First-principles data

When Ru(i) in hafnium diboride [#191] is calculated with r2SCAN (remark: not checked against measurements; may not be converged with the cell's size; it pushes an atom of B off its site), the solution energy (against bulk Ru) is 9.58 eV.

When an O atom (bonded to 3 In; 2.33 Å from the defect) at interstitial H (charge +1; as a hydroxyl; nearest metals In at 2.7 Å, In at 2.7 Å, In at 2.7 Å, In at 2.8 Å and In at 2.9 Å) in amorphous In2O3 (a-In2O3) is calculated with r2SCAN (remark: such values missed their lab check; a learned potential made the glass), the quadrupole coupling C_Q of ¹⁷O is 5.12 MHz and the field-gradient asymmetry η is 0.55.

When CH2CH2CH2C/Ir(111) is calculated with rev-vdW-DF2, the shortest bond from adsorbate C to surface Ir is 2.02 Å and the longest C-C bond length within the adsorbate is 1.55 Å.

We ran r2SCAN+rVV10 on RuCp2 adsorbed on bare wurtzite ZnO(10-10) (coverage 0.75 per nm², intact) and found that its shortest bond from adsorbate Ru to surface Zn is 2.92 Å, its largest change in Ru-C bond length on adsorption is 0.041 Å and its largest change in C-C bond length on adsorption is 0.012 Å.

When the gas-phase reaction CuO2⁻ → CuO + O⁻ is calculated with ωB97M-V//ωB97X-D3(BJ) (remark: not checked against measurements; the double hybrid and the other functionals disagree), the dissociation energy at 0 K is 4.39 eV.

When a Ga atom (bonded to 4 O; 3.27 Å from the defect) at interstitial H (charge -1; as H on metal; nearest metals Zn at 1.7 Å, In at 2.0 Å, Zn at 2.4 Å, Zn at 3.1 Å and Ga at 3.3 Å) in amorphous indium gallium zinc oxide with an atomic ratio of In:Ga:Zn = 1:1:4 is calculated with HSE06 on r2SCAN geometries (remark: such values missed their lab check; a learned potential made the glass; usually not the lowest form at this charge; the sign means little, as η is near 1), the quadrupole coupling C_Q of ⁷¹Ga is -16.5 MHz.

When gaseous NiMe2⁻ (doublet, anion of: dimethylnickel) is calculated with ωB97X-D3(BJ), the Hirshfeld charge on the Ni atom is -0.08 e, the Hirshfeld charge on each methyl ligand is -0.46 e, the Hirshfeld spin population on the Ni atom is 1.02 and the Hirshfeld spin population on each methyl ligand is -0.01.

When an O atom (bonded to 1 In, 1 Ga and 2 Zn; 3.21 Å from the defect) at an O vacancy holding two H (charge +2; as one H on metal and a hydroxyl; the missing O was bonded to 3 In and 1 Ga; nearest metals Ga at 1.9 Å, In at 2.3 Å, In at 2.4 Å, In at 2.6 Å and In at 3.5 Å) in amorphous InGaZnO4 with a low mass density of 5.53 g cm⁻³ is calculated with HSE06 on r2SCAN geometries (remark: such values missed their lab check; a learned potential made the glass; includes a lasting rearrangement of the glass), the quadrupole coupling C_Q of ¹⁷O is 1.73 MHz.

When C(P) in zinc-blende indium monophosphide [#216] (defects of charge -1 at 1 × 10²⁰ cm⁻³, no scattering by free electrons or holes) is calculated with HSE06 (partly with r2SCAN force constants) + T-matrix and Boltzmann transport (remark: the same calculation in r2SCAN missed its lab check on dopants that give free carriers), the lattice thermal conductivity at 300 K (with only the defect's mass change) is 67.8 W/(m K).

We ran ωB97X-D3(BJ) on gaseous SnCl2 (name: tin dichloride) and found that its Hirshfeld charge on the Sn atom is 0.49 e and its Hirshfeld charge on each Cl atom is -0.24 e.

We ran optB88-vdW//rev-vdW-DF2 on SiHCl2/Cu(111) (remark: the same calculation in rev-vdW-DF2 missed its lab check) and found that its formation energy (against HCl(g), SiH4(g) and H2(g)) is -2.25 eV.

We ran DD-PBE0 on HSE06 geometries on F on As's site in zinc-blende GaAs [F-43m] (charge +1, spin 1/2, about Cs symmetry, nucleus: As with 4 Ga at 2.44 to 2.46 Å, 2.45 Å from the atom with the most spin, mean of 2 alike) (remark: this charge is never the stable one; the isotropic part lacks core polarization) and found that its isotropic ⁷⁵As hyperfine coupling a is 58.3 MHz and its axial ⁷⁵As hyperfine coupling b (A∥ = a + 2b) is 17.0 MHz.

We ran LDA on t-phase ZrO2 (P42/nmc) with 6.25% Gd (cation-site basis) and 1.56% compensating O vacancies (O-site basis) (in-plane cell vectors of the polar phase's (111) plane scaled by 0% biaxial strain, own orientation of lowest energy, one special quasi-random Zr30Gd2O63 cell) (remark: the same calculation in r2SCAN+rVV10 missed its lab check) and found that its energy relative to the polar Pca21 film is -18.7 meV per formula unit.

When the gas-phase reaction Zr(MeCp)(NEtMe)3 → Zr(MeCp)(NEtMe)2 + NEtMe is calculated with PBE0-D3(BJ), the Zr-N distance to the leaving ligand in the reactant is 2.079 Å, the total Wiberg-Mayer bond order to the leaving ligand is 0.89, the relaxed force constant of the bond that breaks is 254 N/m, the Bader charge on the leaving ligand in the reactant is -0.61 e and the electronic dissociation energy to unrelaxed fragments is 374 kJ/mol.

We ran r2SCAN ΔSCF on a Zn atom (with a share of the trapped electrons; neighbours O at 1.94, 1.96 and 2.03 Å; nearest metal In at 2.64 Å; 2.23 Å from the defect) at an O vacancy (charge 0; the missing O was bonded to 2 In and 2 Zn; nearest metals In at 1.4 Å, Zn at 2.2 Å, Zn at 2.6 Å, Zn at 2.6 Å and In at 2.7 Å) in amorphous In-Ga-Zn oxide (In:Ga:Zn = 5:1:6) (remark: not checked against measurements; a learned potential made the glass) and found that its core-level Zn 2p binding-energy shift (relative to its element's mean in the defect-free film) is 0.14 eV.

When gaseous HfCl(NH3) (name: amminechlorohafnium) is calculated with ωB97M-V without VV10//ωB97X-D3(BJ), the dipole moment is 7.56 D.

When the reaction TaCl2* → TaCl* + Cl* on N-terminated ε-TaN(10-11) is calculated with harmonic transition-state theory on RPBE//rev-vdW-DF2, the log10 of the forward rate constant in s⁻¹ (200 °C) is 9.8, the log10 of the forward rate constant in s⁻¹ (300 °C) is 10.3, the log10 of the forward rate constant in s⁻¹ (400 °C) is 10.7 and the log10 of the backward rate constant in s⁻¹ (300 °C, per site at unit coverages) is 7.3.

We ran PBEsol on Ba-substituted perovskite SrTiO3 (4 Ba on Sr sites per 8 formula units) (one quasi-random cell, (001) film at -2% biaxial strain, space group P42mc) (remark: not checked against measurements; for one orientation of the dopants) and found that its lowest zone-center optical phonon (40-atom cell, no LO-TO splitting) is 91 cm-1 and its highest zone-center optical phonon (40-atom cell, no LO-TO splitting) is 820 cm-1.

We ran r2SCAN+rVV10 on ZrO2 with the tetragonal P42/nmc structure (in-plane cell vectors of the polar phase's (001) plane scaled by +2% biaxial strain, own orientation of lowest energy) (remark: not checked against measurements; the tetragonal cell is distorted, and is tetragonal only on average) and found that its mean optical permittivity is 4.82.

When silver incorporated at one Si lattice site 3.1 Å beneath the PtSi(011) surface (Si-terminated) (axis convention b < a < c) is calculated with BEEF-vdW on rescaled rev-vdW-DF2 geometries (remark: the same calculation in rev-vdW-DF2 missed its lab check on pure metals), the substitution energy (Ag taken from solid Ag, Si returned to solid Si) is 1.27 eV and the segregation energy (from the like site 5.1 Å deep, negative if this site is favored) is 0.09 eV.

We ran TASK on r2SCAN geometries on InP (F-43m) with Te on 3.12% of the P sites (6.1×10²⁰ cm⁻³) (periodic array of neutral dopants, at the undoped r2SCAN+rVV10 lattice, no spin-orbit coupling) (remark: the same calculation in HSE06 missed its lab check; the sampled k-points may miss some valleys) and found that its rise of the absorption edge (undoped host with as many electrons in jellium) is 0.792 eV, its optical effective mass (undoped host with as many electrons in jellium) is 0.281 m_e and its unscreened plasma energy (undoped host with as many electrons in jellium) is 1.73 eV.

We ran r2SCAN on HSE06 geometries on Mg(Hf) in hafnium zirconate [#7] (polar orthorhombic phase, Hf and Zr in alternate (001) planes, charge -1, spin 1/2, about C1 symmetry, nucleus: Hf with 7 O at 2.03 to 2.26 Å, 2.26 Å from the atom with the most spin) (remark: the isotropic part lacks core polarization) and found that its isotropic ¹⁷⁷Hf hyperfine coupling a is -15.5 MHz and its axial ¹⁷⁷Hf hyperfine coupling b (A∥ = a + 2b) is -0.60 MHz.

When Mn(i) in diamond cubic elemental silicon (spin magnetic moments of 4 and 3 μB in charge states +1 and 0, respectively) is calculated with HISS (remark: from an extrapolated curve; such barriers missed their lab check, and real ones can be far lower), the classical capture barrier from the configuration-coordinate curves (electron capture at charge +1) is 0.00 eV and the Marcus capture barrier (electron capture at charge +1) is 0.00 eV.

When an O atom (bonded to 3 In and 1 Zn; 3.18 Å from the defect) at an O vacancy (charge 0; the missing O was bonded to 4 In; nearest metals In at 1.8 Å, In at 2.0 Å, In at 2.8 Å, In at 2.8 Å and In at 3.7 Å) in amorphous InZnO_x (In/Zn = 5/1) is calculated with r2SCAN (remark: such values missed their lab check; a learned potential made the glass; the structure isn't a minimum in HSE06; it may ionize in a larger cell; includes a lasting rearrangement of the glass), the quadrupole coupling C_Q of ¹⁷O is -2.80 MHz and the field-gradient asymmetry η is 0.82.

We ran PBE0-D3(BJ) on gaseous ZnCl(OSiH3) and found that its dipole moment is 0.23 D, its HOMO energy is -8.56 eV, its computed HOMO-LUMO gap is 6.95 eV, its zero-point energy is 79.6 kJ/mol, its standard entropy at 298 K is 348 J/(mol K) and its harmonic wavenumber of the strongest infrared band is 1047 cm-1.

When Si(i) in tetragonal lead titanium oxide is calculated with r2SCAN (remark: a lower state may be missing), the unpaired electrons (charge +4) is 0.0 and the unpaired electrons (charge +3) is 1.

When hcp Ru(0001) with an ordered adlayer of one H atom per primitive surface cell ((1×1) slab) is calculated with r2SCAN (remark: the layer's order was imposed), the mean Ru-H bond length between added atoms and the substrate is 1.87 Å.

We ran HSE06 on wurtzite AlN with Ca on 16.7% of the cation sites and Hf on 16.7% of the cation sites (stress-free, one quasi-random Al32Ca8Hf8N48 cell, single domain) (remark: not checked against measurements) and found that its elastic constant C11 is 273 GPa, its elastic constant C12 is 130 GPa, its elastic constant C13 is 113 GPa, its elastic constant C33 is 219 GPa and its elastic constant C44 is 84 GPa.

We ran HSE06 on an O atom (bonded to 2 Si at 1.61 to 1.68 Å with an angle of 131°; 3.1 Å from the defect's centre; 1.4 Å into the amorphous SiO2 from the interface) at a Si dangling bond (backed by three Si, a centre of the Pb family) (charge -1; 0.7 Å into the Si from the interface) in a stack of SiO2 on Si(001) under 1.5% biaxial tension (remark: one small model of the interface) and found that its intrinsic-atomic-orbital (IAO) charge of O (ground state) is -0.92 e.

We ran RPBE-D3//r2SCAN+rVV10 on an atom of chlorine adsorbed on the AlN(10-10) slab with a single NH2 bound to each uppermost Al and a single H bound to each uppermost N (surface concentration 1.08E14 cm-2) (remark: not checked against measurements) and found that its adsorption energy (negative if bound) is -1.69 eV and its adsorption energy (against half a free Cl2 molecule) is -0.40 eV.

When an Pd atom occupying an Ta site in amorphous Ta2N (avg. over sites) is calculated with PBEsol on r2SCAN geometries (remark: not checked against measurements; a learned potential made the glass; some hops differ from the host atom's; only 1 site gave a value; sites were chosen for an easy hop of the host's atom), the binding energy to a neighbouring Ta vacancy (positive if they attract) is 0.16 eV and the activation energy of the vacancy hop relative to Ta's own (barrier difference less binding) is -0.43 eV.

When Se(O) in B1 magnesium monoxide (charge q = 0, n_def = 1×10²⁰ cm⁻³) is calculated with PBEsol (partly with r2SCAN force constants) + T-matrix and Boltzmann transport (remark: the same calculation in r2SCAN missed its lab check), the reduction of the lattice thermal conductivity at 300 K is 32 % and the added thermal resistivity at 300 K is 8.6 m K/kW.